Sn substituting for Al in H6AlO4I (C2/c) (1 in 4) was studied in r²SCAN+D3(BJ), where its cell spin magnetic moment equals 1 Bohr magnetons and its max. atomic spin moment ms equals 0.237 Bohr magnetons. Within r²SCAN, H substituting for O in tetragonal zircon BiVO4 (I41/amd) (1 in 24) is found to have a cell spin magnetic moment of 1 Bohr magnetons and a max. atomic spin moment ms of 0.687 Bohr magnetons. Within SOGGA, Hg substituting for Zn (8-fold site) in Sc5CoZn4 (P4/mmm) (1 in 16) (remark: doubtful) is found to have a cell spin magnetic moment of 1.542 Bohr magnetons. Co substituting for Fe (site 2 of 3) in Li4NbFe3O12 (P2) (1 in 6) was studied in r²SCAN (remark: not the ground state), where its cell spin magnetic moment equals 17 Bohr magnetons and its max. atomic spin moment ms equals 2.381 Bohr magnetons. Within vdW-DF-cx, In_Sn in monoclinic Mg3CdSn2O8 (C2/m, monoclinic) (sublattice concentration 1/4) is found to have a cell spin magnetic moment of 0.975 Bohr magnetons and a max. atomic spin moment ms of 0.181 Bohr magnetons. Within rev-vdW-DF2, Br substituting for Te in Mo2Se3Te (P-6m2) (1 in 6) (remark: doubtful) is found to have a cell spin magnetic moment of 0.237 Bohr magnetons and a max. atomic spin moment ms of 0.045 Bohr magnetons. Ge substituting for As in Sr2As (I4/mmm) (1 in 10) was studied in vdW-DF-C09 (remark: doubtful), where its cell spin magnetic moment equals 0.001 Bohr magnetons and its max. atomic spin moment ms equals 0.000 Bohr magnetons. Within TASK, Mo substituting for Sn in LiNbO3-type ZnSnO3 (R3c) (1 in 8) is found to have a cell spin magnetic moment of 2 Bohr magnetons and a max. atomic spin moment ms of 1.784 Bohr magnetons. Fe_Ga (site 1 of 3) in orthorhombic Ga7AlAs8 (Fmm2, orthorhombic) (sublattice concentration 1/21) was studied in r²SCAN, where its cell spin magnetic moment equals 5 Bohr magnetons and its max. atomic spin moment ms equals 3.594 Bohr magnetons. Within rVV10, Ru_Mo in epsilon-molybdenum trioxide (sublattice concentration 1/8) is found to have a cell spin magnetic moment of 2 Bohr magnetons and a max. atomic spin moment ms of 0.779 Bohr magnetons. Ti substituting for Cd in stannite Cu2CdSnS4 (I-42m) (1 in 4) was studied in PBEsol (remark: doubtful), where its cell spin magnetic moment equals 0.296 Bohr magnetons and its max. atomic spin moment ms equals 0.124 Bohr magnetons. Ti_Sc in monoclinic sodium hexafluoroscandate (sublattice concentration 1/4) was studied in PBEsol, where its cell spin magnetic moment equals 1 Bohr magnetons and its max. atomic spin moment ms equals 0.750 Bohr magnetons. Within TASK, La_Sr (site 2 of 2) in tetragonal Sr8AuAs5 (I-4, tetragonal) (sublattice concentration 1/16) is found to have a cell spin magnetic moment of 0.980 Bohr magnetons. Within LDA+U+SOC, Fe_Sn (3-fold site) in monoclinic tritin tetroxide (P21/c, monoclinic) (sublattice concentration 1/12) is found to have a cell spin magnetic moment of 3.997 Bohr magnetons, a max. atomic spin moment ms of 3.624 Bohr magnetons and a maximum on-site orbital magnetic moment (absolute value) of 0.155 Bohr magnetons. Within PBEsol, Sc_V in orthorhombic indium vanadate (sublattice concentration 1/6) is found to have a cell spin magnetic moment of 2 Bohr magnetons and a max. atomic spin moment ms of 0.659 Bohr magnetons. Sr_Bi (site 3 of 3) in tsumoite (bismuth monotelluride) (sublattice concentration 1/18) was studied in r²SCAN+D3(BJ) (remark: doubtful: the moment doesn't fit the electron count, so bands are partly filled on this k-mesh), where its cell spin magnetic moment equals 0.778 Bohr magnetons and its max. atomic spin moment ms equals 0.090 Bohr magnetons. V_O (q = 0) (6-fold site) in monoclinic La4N2O3 (C2/m, monoclinic) (cell size N_atoms = 45) was studied in r²SCAN, where its cell spin magnetic moment equals 0.000 Bohr magnetons and its max. atomic spin moment ms equals 0.000 Bohr magnetons. Within r²SCAN, a neutral F vacancy in VOF (P41212) (24-atom cell) is found to have a cell spin magnetic moment of 17 Bohr magnetons and a max. atomic spin moment ms of 1.748 Bohr magnetons. Within N12, Pb substituting for Nb in ZrNbMn4 (F-43m) (1 in 4) (remark: doubtful) is found to have a cell spin magnetic moment of 12.42 Bohr magnetons. A neutral H interstitial in ZrVSi2O7 (C2) (33-atom cell) was studied in r²SCAN, where its cell spin magnetic moment equals 8 Bohr magnetons and its max. atomic spin moment ms equals 2.442 Bohr magnetons. Within r²SCAN, Pd substituting for In in wurtzite InAs (P63mc) (5.56% Pd) (remark: doubtful) is found to have a cell spin magnetic moment of 0.250 Bohr magnetons and a max. atomic spin moment ms of 0.060 Bohr magnetons. Within r²SCAN+D3(BJ)-ATM, F substituting for O in CaTiO3 (R-3) (1 in 24) is found to have a cell spin magnetic moment of 1 Bohr magnetons and a max. atomic spin moment ms of 0.489 Bohr magnetons. Within PBEsol, N_O (next to 3 Al and 1 Mg) in rhombohedral Mg2GaAl3O8 (R3m, rhombohedral) (sublattice concentration 1/32) is found to have a cell spin magnetic moment of 1 Bohr magnetons and a max. atomic spin moment ms of 0.534 Bohr magnetons. P_S (site 2 of 3) in monoclinic Sr2Hf3S8 (C2/m, monoclinic) (sublattice concentration 1/16) was studied in r²SCAN, where its cell spin magnetic moment equals 1 Bohr magnetons and its max. atomic spin moment ms equals 0.500 Bohr magnetons. Within r²SCAN, Ni substituting for Zn in ZnTa2O6 (P42/mnm) (1 in 4) is found to have a cell spin magnetic moment of 2 Bohr magnetons and a max. atomic spin moment ms of 1.693 Bohr magnetons. Within r²SCAN, Ta substituting for Mg in karrooite (MgTi2O5) (Cmcm) (1 in 6) (remark: doubtful) is found to have a cell spin magnetic moment of 1 Bohr magnetons. Within r²SCAN+rVV10, Ti_In (site 1 of 4) in triclinic In4Ga2PAs5 (P1, triclinic) (sublattice concentration 1/12) is found to have a cell spin magnetic moment of 1 Bohr magnetons and a max. atomic spin moment ms of 0.837 Bohr magnetons. O_F (3-fold site) in orthorhombic potassium manganese fluoride (Pnma, orthorhombic) (8.33% O-doped) was studied in r²SCAN (remark: not the ground state), where its cell spin magnetic moment equals 19 Bohr magnetons and its max. atomic spin moment ms equals 4.359 Bohr magnetons. Cu_Zn (site 1 of 3) in orthorhombic Mg2Zn5O7 (Imm2, orthorhombic) (sublattice concentration 1/10) was studied in r²SCAN, where its cell spin magnetic moment equals 1 Bohr magnetons and its max. atomic spin moment ms equals 0.658 Bohr magnetons. Within rVV10, F substituting for O in MoOCl4 (I4) (1 in 4) is found to have a cell spin magnetic moment of 1 Bohr magnetons and a max. atomic spin moment ms of 0.275 Bohr magnetons. Within r²SCAN, a neutral V vacancy (site 1 of 8) in V2IrCoSi2 (Pm) (48-atom cell) is found to have a cell spin magnetic moment of 1 Bohr magnetons and a max. atomic spin moment ms of 0.604 Bohr magnetons. Ca_Sn in scrutinyite-type tin dioxide (sublattice concentration 1/8) was studied in PBEsol, where its cell spin magnetic moment equals 2 Bohr magnetons and its max. atomic spin moment ms equals 0.276 Bohr magnetons.